1. rhombohedral CoPtF6 (R-3, #148): GW (G0W0@r²SCAN) CBM splitting between the two spin channels 0.07 eV